{"formula": "cubic cesium lead bromide", "case": "(111) plane strained biaxially by +3%", "xc": "WC", "strain energy [meV per atom]": 4.359, "average in-plane normal stress (+ tensile, − compressive) [GPa]": 0.584}
{"formula": "delafossite AgInO2", "sg": "R-3m", "case": "-3.6% biaxial strain in the (10-10) plane", "xc": "DFT (PBEsol)", "strain energy [meV per atom]": 32.87, "average in-plane normal stress (+ tensile, − compressive) [GPa]": -10.26}
{"formula": "ordered Sn0.5Si0.5C", "sg": "P6_3mc, No. 186", "case": "(0001) plane strained biaxially by -0.8%", "xc": "DFT (PBE)", "strain energy [meV per atom]": 2.166, "average in-plane normal stress (+ tensile, − compressive) [GPa]": -3.253}
{"formula": "ordered Sc0.5Al0.5N", "sg": "P4/mmm, No. 123", "case": "(110) plane strained biaxially by -0.8%", "xc": "MACE-MPA-0 (machine-learned potential)", "strain energy [meV per atom]": 1.737, "average in-plane normal stress (+ tensile, − compressive) [GPa]": -3.460}